DFT results

V (Pmma, no. 51)
functional: r²SCAN
g(E<sub>F</sub>): 1.21 per eV per atom

Sr<sub>3</sub>Pt<sub>2</sub>Sn<sub>3</sub> (C2/m, no. 12)
functional: r²SCAN
g(E<sub>F</sub>): 0.49 per eV per atom

BaAgZnIn<sub>2</sub> (Imm2, no. 44)
functional: r²SCAN
g(E<sub>F</sub>): 0.62 per eV per atom

Ir3Te8 (R-3)
functional: r2SCAN+rVV10
g(E<sub>F</sub>): 0.31 per eV per atom

Cu5ZnGa2 (I4/mmm)
functional: r²SCAN
g(E<sub>F</sub>): 0.24 per eV per atom

Ca<sub>2</sub>Mn<sub>3</sub>CuGe<sub>4</sub> (P-4m2, no. 115)
functional: r²SCAN
g(E<sub>F</sub>): 0.25 per eV per atom

Ag<sub>4</sub>InGa (C2/m, no. 12)
functional: r²SCAN
g(E<sub>F</sub>): 0.29 per eV per atom

CuAu<sub>4</sub>Zn<sub>2</sub>Al (R-3m, no. 166)
functional: r²SCAN
g(E<sub>F</sub>): 0.24 per eV per atom